hexagonal BaTiO3 (P63/mmc) by r2SCAN with independent particles and HSE06's gap, at 589 nm -> refractive-index anisotropy Δn at 589 nm (when below the direct energy gap) 0.031, refractive index n at 589 nm (below the direct band gap) 2.31
Na$_3$Hg$_6$Sn$_4$F$_{23}$ (P1) by r2SCAN with independent particles and HSE06's gap, at 589 nm -> refractive-index anisotropy Δn at 589 nm (when below the direct energy gap) 0.577, refractive index n at 589 nm (below the direct band gap) 1.83
K2PtCl6-type Rb$_2$TeCl$_6$ by r2SCAN+rVV10 with independent particles and HSE06's gap, at 589 nm -> refractive-index anisotropy Δn at 589 nm (when below the direct energy gap) 0.000, refractive index n at 589 nm (below the direct band gap) 2.10
Sn3F8 (P21/c) by r2SCAN+rVV10 with independent particles and HSE06's gap, at 589 nm -> refractive-index anisotropy Δn at 589 nm (when below the direct energy gap) 0.049, refractive index n at 589 nm (below the direct band gap) 1.76
SnSbSF$_3$ (P1) by r2SCAN with independent particles and HSE06's gap, at 589 nm -> refractive-index anisotropy Δn at 589 nm (when below the direct energy gap) 0.222, refractive index n at 589 nm (below the direct band gap) 2.17